DFT results

[PBEsol on HSE06 bands with spin–orbit coupling] ordered In₀.₅Al₀.₅P (space group P4̄m2), +1% biaxial strain in the (110) plane (remark: doubtful): μe at room temperature (⊥ strained plane) = 152.9 cm² V⁻¹ s⁻¹ [measured: In0.5Al0.5P (alloy, F-43m): electron mobility = 400 cm²/(V s) (1e+17 carriers per cm³, 300 K, n-type, Se-doped)]
[PBEsol on HSE06 bands with spin–orbit coupling] SiP (space group R3̄m), +1% biaxial strain in the (0001) plane (remark: doubtful): μe at room temperature (⊥ strained plane) = 83.26 cm² V⁻¹ s⁻¹, directionally averaged hole mobility at room temperature = 427.6 cm² V⁻¹ s⁻¹, average hole mobility in the strained plane at room temperature = 207.2 cm² V⁻¹ s⁻¹, p-type carrier mobility at room temperature, perpendicular to the plane of applied strain = 868.6 cm² V⁻¹ s⁻¹
[PBEsol on HSE06 bands with spin–orbit coupling] ordered Sn₀.₂₅Si₀.₇₅ (space group R3m), +0.8% biaxial strain in the (0001) plane: μe at room temperature (⊥ strained plane) = 319.6 cm² V⁻¹ s⁻¹
[PBEsol on HSE06 bands with spin–orbit coupling] AlB₂P₂As (space group I4̄m2), -1% biaxial strain in the (001) plane: μe at room temperature (⊥ strained plane) = 820.4 cm² V⁻¹ s⁻¹
[PBEsol on HSE06 bands with spin–orbit coupling] ordered AlP₀.₅Sb₀.₅ (space group R3m), -1.2% biaxial strain in the (0001) plane (remark: doubtful): μe at room temperature (⊥ strained plane) = 390.3 cm² V⁻¹ s⁻¹, directionally averaged hole mobility at room temperature = 673.7 cm² V⁻¹ s⁻¹, average hole mobility in the strained plane at room temperature = 947.6 cm² V⁻¹ s⁻¹, p-type carrier mobility at room temperature, perpendicular to the plane of applied strain = 125.9 cm² V⁻¹ s⁻¹
[PBEsol on HSE06 bands with spin–orbit coupling] WSSe (space group R3m), +1.5% biaxial strain in the (0001) plane: μe at room temperature (⊥ strained plane) = 0.782 cm² V⁻¹ s⁻¹, directionally averaged hole mobility at room temperature = 482.7 cm² V⁻¹ s⁻¹, average hole mobility in the strained plane at room temperature = 604.0 cm² V⁻¹ s⁻¹, p-type carrier mobility at room temperature, perpendicular to the plane of applied strain = 240.1 cm² V⁻¹ s⁻¹
[PBEsol on HSE06 bands with spin–orbit coupling] GeS (space group P3m1), -1% biaxial strain in the (0001) plane (remark: doubtful): μe at room temperature (⊥ strained plane) = 74.73 cm² V⁻¹ s⁻¹